elementary step Al(CH3CH(CH2)CH3)3Cl* + Rh(PF3)2* → Al(CH3CH(CH2)CH3)2Cl* + Rh(CH3CH(CH2)CH3)(PF3)2* on the mixed Al/Rh termination of RhAl(110) / rev-vdW-DF2 (remark: this method missed its lab check) / activation barrier from the separately adsorbed reactants 1.07 eV
single Fe atom on freestanding pristine monolayer 1H-MoSe2 / rev-vdW-DF2 on r²SCAN+rVV10 geometries (remark: the same calculation in r2SCAN+rVV10 missed its lab check) / binding energy (at its deepest site, against the free atom, positive if bound) 1.86 eV / energy relative to the free atom (at the transition state for passing through) -1.15 eV
otherwise Cl-covered Si(001)-2×1, reaction GeCl2(g) → GeCl2* (addition to dangling bonds; the Ge atom bridges the two sites) at the two atoms of one dimer (bare Ge and bare Ge), 2.36 nm² cell / r²SCAN+rVV10 / zero-point correction to the reaction energy (from the separated reactants to the product) 0.05 eV
amorphous InGaZnO4 of low density (5.24 g/cm³), Zn atom (bonded to 4 O; 2.76 Å from the defect) at an O vacancy (charge +2; the missing O was bonded to 3 In and 1 Zn; nearest metals In at 2.4 Å, In at 2.6 Å, Zn at 2.8 Å, In at 3.2 Å and Zn at 3.3 Å) / HSE06 on r²SCAN geometries (remark: such values missed their lab check; a learned potential made the glass; includes a lasting rearrangement of the glass) / quadrupole coupling C_Q of ⁶⁷Zn 27.5 MHz
indium zinc oxide (amorphous, 1 In per 3 Zn), O atom (bonded to 2 In and 2 Zn; 2.75 Å from the defect) at interstitial H (charge +1; as a hydroxyl; nearest metals Zn at 2.1 Å, Zn at 2.4 Å, In at 2.6 Å, In at 2.7 Å and Zn at 2.7 Å) / r²SCAN (remark: not checked against measurements; a learned potential made the glass; includes a lasting rearrangement of the glass; without the cell's charged background, about 0.2 eV higher per unit of positive charge; with the core hole its sign may differ) / initial-state O 1s binding-energy shift (relative to its element's mean in the defect-free film) 0.15 eV / initial-state O 1s binding-energy shift (relative to the same atom without the defect) 0.24 eV
In-Ga-Zn oxide (amorphous, 1:2:1 metal atomic ratio), O atom (bonded to 1 In, 1 Ga and 1 Zn at 1.86 to 2.12 Å), sample 4, generated by quenching, no defect introduced / LAK on r²SCAN geometries (remark: such values missed their lab check; a learned potential made the glass) / quadrupole coupling C_Q of ¹⁷O 3.52 MHz
amorphous ZrO2, reaction Zr-O + H2 → Zr-H + H-O of one molecule with one Zr-O bond, at one 2.16 Å bond picked for a low product, with the attacked Zr bonded to 6 O, and the leaving O to 3 Zr at angles of 101° and 102° to the bond / PBE0-D3(BJ) on r²SCAN+rVV10 geometries (remark: a learned potential made the glass; the attacked bond doesn't fully break) / calculated gap of the cell at Γ (at the transition state) 5.77 eV / calculated gap of the cell at Γ (in the product) 5.42 eV
wurtzite CoO(0001) with 5.7 bridging OH per nm² (a model of cobalt's native oxide), carrying the product of MoCl5 → MoCl4* + Cl*, reaction MoCl4* + H2 → MoHCl3* + HCl, 1.40 nm² periodic slab, gas held at 10 Pa / transition-state theory on r²SCAN+rVV10 (remark: not checked against measurements; a lower path may exist; a spin crossing wasn't calculated; other bonds change too; the precursor's own reaction is doubtful) / log10 of the reverse rate constant in s⁻¹ (250 °C) 8.3
clean Rh(111), Si atom (bonded to N and 3 C) of intact adsorbed SiMe3(NMe2), at a coverage of 1.01/nm² / RPBE ΔSCF on r²SCAN+rVV10 geometries (remark: its lab check passed, but had no case like this; the hole is probably overscreened in this small cell) / core-level Si 2p3/2 binding energy (from the Fermi level, calibrated to one measured line) 100.98 eV
a-Si3N4 with an areal density of 4.3 per nm² for NH2 and 4.3 per nm² for NH, reaction Mo(CO)6 → Mo(CO)5* + CO at a full inhibitor layer of 1,2,4-triazole (bound by triazole + NH2* → C2H2N3* + NH3; 3.4 per nm²), 1.16 nm² periodic slab, gas held at 10 Pa / transition-state theory on HSE06-D3(BJ)//r²SCAN+rVV10 (remark: not checked against measurements; its edge-sharing tetrahedra may be unusually reactive; one patch of a glass that a learned potential made; the slab has a lower form; with estimated vibrations) / log10 of the rate constant of the reaction from the adsorbed state in s⁻¹ (250 °C) -4.6
a-SiO2 (4.1 OH/nm²), etch step (*O)2SiF2 + PF3(g) → (*O)SiF3 + *OPF2 (PF3 breaking the Si-O back bond; once the site has reacted with 1 HF), cleavage of the 1.61 Å bond of the Si initially coordinated by F at 1.57 and 1.58 Å and O at 1.60 and 1.61 Å, cell area 1.45 nm² / transition-state theory on HSE06-D3(BJ)//r²SCAN+rVV10 with a CCSD(T) cluster correction (remark: r2SCAN+rVV10 missed its lab check on barriers; one patch of a glass that a learned potential made; one site of one small amorphous model; the surface is metastable, as it has a lower form) / log10 of the rate of crossing the barrier in s⁻¹ (from the gas at 1 Torr, per free site, 25 °C) -29.5 / log10 of the rate of crossing the barrier in s⁻¹ (from the gas at 1 Torr, per free site, 250 °C) -16.5 / log10 of the rate of crossing the barrier in s⁻¹ (from the gas at 1 Torr, per free site, 600 °C) -9.4 / log10 of the rate constant of crossing the barrier in s⁻¹ (from the adsorbed state, 25 °C) -27.4 / log10 of the rate constant of crossing the barrier in s⁻¹ (from the adsorbed state, 250 °C) -10.8 / log10 of the rate constant of crossing the barrier in s⁻¹ (from the adsorbed state, 600 °C) -2.0
indium zinc oxide (amorphous, 1 In per 2 Zn), O atom (neighbours Zn at 1.97 Å (which has 4 O), Zn at 2.02 Å (4 O), Zn at 2.03 Å (4 O), In at 2.10 Å (4 O); 3.08 Å from the defect) at an O vacancy (charge +1; the missing O was bonded to 1 In and 3 Zn; nearest metals Zn at 1.7 Å, In at 1.8 Å, Zn at 2.2 Å, Zn at 2.7 Å and In at 3.2 Å) / r²SCAN (remark: not checked against measurements; a learned potential made the glass; it may ionize in a larger cell; this form is never the stable one in HSE06) / isotropic ¹⁷O hyperfine coupling -64.0 MHz / principal ¹⁷O hyperfine value (smallest in size) -50.0 MHz / principal ¹⁷O hyperfine value (middle in size) -50.0 MHz / principal ¹⁷O hyperfine value (largest in size) -92.0 MHz
Ti:Hf0.5Zr0.5O2 in the antipolar Pbca phase, 6.25 cation% Ti, epitaxially strained to the (111) plane of the polar phase at -3% biaxial strain, in its own lowest-energy orientation, single Hf15Zr15Ti2O64 SQS / r²SCAN+rVV10 / mean Bader charge of Ti 2.36 e / mean Bader charge of Hf 2.72 e / mean Bader charge of Zr 2.68 e / mean Bader charge of O -1.34 e
In-Ga-Zn oxide (amorphous, 4:2:3 metal atomic ratio), In atom (bonded to 5 O; to 6 O without the defect; 2.51 Å from the defect) at an O vacancy holding one H (charge +1; as H on metal; the missing O was bonded to 3 In; nearest metals In at 2.0 Å, In at 2.5 Å, Zn at 2.8 Å, In at 2.9 Å and In at 3.3 Å) / HSE06 on r²SCAN geometries (remark: such values missed their lab check, which had only other elements; a learned potential made the glass) / quadrupole coupling C_Q of ¹¹⁵In 305 MHz
elementary step COOH* + * → CO2* + H* on Ir(111) / harmonic transition-state theory on RPBE//rev-vdW-DF2 / log10 of the forward rate constant in s⁻¹ (200 °C) 3.2 / log10 of the forward rate constant in s⁻¹ (300 °C) 4.9 / log10 of the forward rate constant in s⁻¹ (400 °C) 6.1 / log10 of the backward rate constant in s⁻¹ (300 °C, per site at unit coverages) -0.3
polar Pca2₁ phase of Hf0.5Zr0.5O2 with 3.12 cat.% Mg and compensating vacancies on 1.56% of O sites, biaxially strained (-1%) (001) film, single Zr16Hf15MgO63 SQS, coherent polarization reversal through the tetragonal structure / DFT-LDA (remark: not checked against measurements) / switching barrier 43.4 meV per formula unit / energy of the reversed state relative to the start, with the dopants left in place 10.7 meV per formula unit / spontaneous polarization (half the charge switched along c) 54.6 μC/cm²
HZO in Pc, Al-F pair (Al_{Hf}–F_{O}), polar orthorhombic phase, Hf and Zr in alternate (001) planes, charge 0, on the O site with 2 Hf at 2.04 to 2.13 Å and 1 Zr at 2.17 Å, atom: F with 1 Al at 1.99 Å, 1 Hf at 2.39 Å, 1 Zr at 2.44 Å and 1 O at 2.54 Å, part of the defect / HSE06 ΔSCF on r²SCAN geometries (remark: such values missed their lab check, which had only other elements) / core-level F 1s binding-energy shift (relative to F on O's site at charge +1) -0.87 eV
In-Ga-Zn oxide (amorphous, 1:3:2 metal atomic ratio), O atom (bonded to 3 Ga; 2.62 Å from the defect) at an O vacancy holding one H (charge +1; as H on metal; the missing O was bonded to 3 Ga; nearest metals Ga at 1.7 Å, Ga at 2.0 Å, Ga at 2.2 Å, Ga at 3.5 Å and Ga at 3.5 Å) / LAK on r²SCAN geometries (remark: such values missed their lab check; a learned potential made the glass) / quadrupole coupling C_Q of ¹⁷O 4.27 MHz
gaseous Zr(OMe)4(NH3)⁺, doublet, cation of: amminetetramethoxozirconium / ωB97X-D3(BJ) / Hirshfeld charge on the Zr atom 0.82 e / least positive Hirshfeld charge on one methoxo ligand -0.16 e / most positive Hirshfeld charge on one methoxo ligand 0.28 e / Hirshfeld charge on the ammine ligand 0.34 e / Hirshfeld spin population on the Zr atom 0.00 / lowest Hirshfeld spin population on one methoxo ligand 0.00
bare Cu(111) surface relative to amorphous SiO2 with 4.1 OH nm⁻², initial uptake of bis(cyclopentadienyl)dimethylhafnium after the inhibitor bis(dimethylamino)dimethylsilane (100 Pa; a full layer wherever it stays), 10 Pa precursor partial pressure / transition-state theory on r²SCAN+rVV10 (no better than guessing on published processes) (remark: this method missed its lab check on sticking probabilities; first steps on ideal surfaces, not a film's selectivity; one patch of a glass that a learned potential made; the limits are for a further step that takes 1 s or no time; the slab has a lower form; this approach missed its lab check on selectivity; uptake on Cu(111) may be too high; uptake on SiO2 is rough) / lower limit of log10 of the uptake rate on Cu(111) over that on SiO2 (150 °C) 7.6 / lower limit of log10 of the uptake rate on Cu(111) over that on SiO2 (250 °C) 5.0 / lower limit of log10 of the uptake rate on Cu(111) over that on SiO2 (350 °C) 4.3 / upper limit of log10 of the uptake rate on Cu(111) over that on SiO2 (150 °C) 12.3 / upper limit of log10 of the uptake rate on Cu(111) over that on SiO2 (250 °C) 10.1 / upper limit of log10 of the uptake rate on Cu(111) over that on SiO2 (350 °C) 8.6
Al3Ti grown by thermal ALD on Al-terminated Al3Ti(110) with sequential pulses of TiBr4 and then Al(CH3CH(CH2)CH3)3, doses: 10 Pa for 2 s then 100 Pa for 10 s, with 5 s purges / a mean-field microkinetic model on r²SCAN+rVV10//rev-vdW-DF2 (worse than guessing on published processes) (remark: this model missed its lab check; the cycles deposit an excess of the co-reactant's metal; the amount may depend on the film's assumed reach; the co-reactant alone keeps depositing its own metal) / net Al growth per cycle (400 °C) 27000 atoms/nm² / net Ti growth per cycle (400 °C) 0.00 atoms/nm²
bare W(110) surface versus an amorphous Si3N4 surface with 4.3 NH2 per nm² and 4.3 NH per nm², initial uptake of MoCl5 after the inhibitor benzenethiol (100 Pa; a full layer wherever it stays), 10 Pa precursor partial pressure / transition-state theory on rev-vdW-DF2//r²SCAN+rVV10 (no better than guessing on published processes) (remark: this method missed its lab check on sticking probabilities; first steps on ideal surfaces, not a film's selectivity; one patch of a glass that a learned potential made; the limits are for a further step that takes 1 s or no time; the slab has a lower form; this approach missed its lab check on selectivity; uptake on Si3N4 may be too high; uptake on W(110) is rough) / lower limit of log10 of the uptake rate on W(110) over that on Si3N4 (250 °C) -1.3 / lower limit of log10 of the uptake rate on W(110) over that on Si3N4 (400 °C) -4.7 / lower limit of log10 of the uptake rate on W(110) over that on Si3N4 (550 °C) 3.6 / upper limit of log10 of the uptake rate on W(110) over that on Si3N4 (250 °C) 0.0 / upper limit of log10 of the uptake rate on W(110) over that on Si3N4 (400 °C) 0.5 / upper limit of log10 of the uptake rate on W(110) over that on Si3N4 (550 °C) 18.8
amorphous In2O3 with one O atom replaced by Cl, oxygen position formerly bound to four indium atoms at 2.05, 2.11, 2.20 and 2.23 Å, Fermi level at the bottom of the conduction band, relative to half a molecule each of Cl2 and O2 / HISS (remark: a learned potential made the glass; not checked against measurements; one site in one model) / formation energy (charge +1) 2.42 eV
Ir4/Cu(100), most stable cluster geometry obtained, surface reaction not included / GGA-PBEsol (remark: the same calculation in r2SCAN+rVV10 missed its lab check; a larger cell may hold a lower, longer shape; rests on an intact structure that is metastable against reacting with the surface) / energy to detach one atom as an isolated adatom 1.47 eV
ruthenium aluminide in Pm-3m, (6 5 -1) facet, stepped surface with (110) terraces, unreconstructed / LDA on rescaled PBEsol geometries (remark: not checked against measurements) / surface energy 2.79 J/m²
polar orthorhombic (Pca21) HfO2 with Ta on 12.5% of the cation sites and N on 6.25% of the anion sites, fully relaxed (zero stress), one Hf28Ta4O60N4 SQS realization, single ferroelectric domain, Voigt axes 1 ∥ long lattice vector and 3 ∥ P counted from fluorite / HSE (remark: not checked against measurements) / piezoelectric constant d33 -0.9 pm/V / piezoelectric constant d31 -4.9 pm/V / piezoelectric constant d32 -1.6 pm/V / piezoelectric constant d15 -4.4 pm/V / piezoelectric constant d24 6.1 pm/V / piezoelectric constant d33,f of a clamped film (along c) -2.69 pm/V
xenon–lead neutral-atom pair in isolation, different orbitals for different spins, lowest state found / scalar-relativistic LDA (remark: unlike r2SCAN's) / net number of unpaired spins (0.6 Å apart) 2
amorphous phase of Al2O3, one H2 molecule / r²SCAN+rVV10 (remark: not checked against measurements; a learned potential made the glass) / barrier to permeation (highest point of the easiest path through the glass, relative to the free gas, median over 5 cells) 2.03 eV / barrier to permeation with zero-point energy (highest point of the easiest path through the glass, relative to the free gas, median over 5 cells) 2.25 eV / barrier to diffusion (highest point of the easiest path through the glass, relative to the lowest site, median over 5 cells) 1.86 eV / barrier to diffusion with zero-point energy (highest point of the easiest path through the glass, relative to the lowest site, median over 5 cells) 1.95 eV
the reaction SiH3SiH2* → SiH3* + SiH2* on Si-terminated PtSi(011) (axes b < a < c) / optB88-vdW//rev-vdW-DF2 (remark: not checked against measurements) / reaction energy (each species adsorbed separately) -0.37 eV
the gas-phase reaction CH3CH(CH3)NC(CH3)NC(CH3)CH3 → CH3C(CH3)NC(CH3)N + CH3CHCH3 / a collision-limit estimate on ωB97M(2)//PBE0-D3(BJ) with Lindemann falloff (remark: not checked against measurements) / log10 of an upper bound on the rate constant in s⁻¹ (300 °C, in 100 Pa of N2) -9.2
SiHBr3 adsorbed on the Si-terminated Mo3Si(110) surface / detailed balance with unit sticking on optB88-vdW//rev-vdW-DF2 (remark: the same calculation in rev-vdW-DF2 missed its lab check on binding energies; some starts fell apart, so it may be short-lived) / log10 of the desorption rate constant in s⁻¹ (200 °C) 10.4 / log10 of the desorption rate constant in s⁻¹ (300 °C) 11.4 / log10 of the desorption rate constant in s⁻¹ (400 °C) 12.1
gas-phase reaction Ni(mmp)2 → Ni(mmp) + mmp, mmp: 1-methoxy-2-methyl-2-propoxo / PBE0-D3(BJ) (remark: not checked against measurements) / bond dissociation enthalpy at 298 K 403.8 kJ/mol / reaction entropy at 298 K and 1 bar 214 J/(mol K)